Computed values

* Ga₂MnSbO₈ (space group Cmmm, orthorhombic), v_O× defect (next to 1 Ga, 1 Mn and 1 Sb), 24-atom cell: BEEF-vdW DOS within ~0.4 eV of EF 0.051 states/eV per atom, spin polarisation in the vicinity of the Fermi level 74.90 %, total magnetic moment per cell 6 μ_B, maximum local spin moment 2.719 μ_B
* CuAuRh₂Sc₄ (space group R3̄m, rhombohedral), Pd_Cu defect, 1 in 4: EV93 DOS within ~0.4 eV of EF 0.644 states/eV per atom
* Nb₃TiC₂Sn₂ (space group P3m1, trigonal): DFT-HSE06 DOS within ~0.4 eV of EF 0.406 states/eV per atom
* MoBr₂Cl₂ (space group C2/m, monoclinic): vdW-DF DOS within ~0.4 eV of EF 0.467 states/eV per atom, spin polarisation in the vicinity of the Fermi level 58.14 %, maximum local spin moment 0.768 μ_B, E_mix (ref. MoBr₄ and MoCl₄, both C2/m) -8.156 meV atom⁻¹
* Ba5Ga2Sb (space group Fmmm): SOGGA DOS within ~0.4 eV of EF 0.967 states/eV per atom
* PdTi₁₀Sb₅ (space group C2, monoclinic): DFT-r2SCAN DOS within ~0.4 eV of EF 0.857 states/eV per atom
* TiCaSb₂ (space group R3̄m, rhombohedral), Ga_Ti defect, 1 in 7: DFT-r2SCAN DOS within ~0.4 eV of EF 0.394 states/eV per atom
* V-phase AlSc₂Si₂, v_Si× defect, 30-atom cell: r²SCAN+rVV10 DOS within ~0.4 eV of EF 0.414 states/eV per atom